Calculated properties

rVV10 gives Sb substituting for Se (next to 4 La and 1 Se) in LaSe2 [C2/m] (1 in 16) (remark: doubtful: it includes the strain energy of another functional's geometry) a substitution energy of 2.0 eV. LDA predicts that the (100) face of tetragonal Bi2In4Ba [P4_2/mnm] (film thickness 9.1 Å) has a work function of 4.1 eV. PBEsol+SOC gives monoclinic CuNi4 [C2/m] a density of states within about 0.4 eV of the Fermi level of 1.441 states/eV per atom, a largest spin moment on one atom of 0.576 μB and a largest orbital moment on one atom, in size of 0.043 μB. HSE06@PBE predicts that orthorhombic SnPbTe2 [Amm2] has a theoretical band gap of 0.5 eV. AM05 gives a neutral Ge-on-Ni antisite in NiGe2 [Fm-3m] (24-atom cell) a density of states within about 0.4 eV of the Fermi level of 0.389 states/eV per atom. HSE06 predicts that trigonal Mo3W2Ta2P7 [P3m1] (remark: doubtful) has a density of states within about 0.4 eV of the Fermi level of 0.276 states/eV per atom. HSE06 gives MgZnAl4O8 [Amm2] a theoretical band gap of 6.0 eV. rVV10 gives substitutional mercury on the indium site in Bi2Te3-type In2Te3 (1 out of 14) a substitution energy of 0.8 eV. HSE06 predicts that the (11-20) surface of AlBNP [P3m1] (4.7 Å film) has an electron affinity of 3.6 eV. r2SCAN predicts that the neutral oxygen self-interstitial in orthorhombic FeRuSr4O8 [Cmmm] (28-atom supercell) has a density of states within about 0.4 eV of the Fermi level of 0.102 states/eV per atom, a spin polarisation near the Fermi level of 54.96 %, a net spin moment of the cell of 15.66 μB and a largest spin moment on one atom of 3.879 μB. r2SCAN gives the (10-10) face of trigonal La2BaSe3 [P-3m1] (film thickness 11.3 Å) a work function of 3.3 eV. HSE06+D3 gives triclinic Bi3Sb3S4Te5 [P1] a theoretical band gap of 1.0 eV.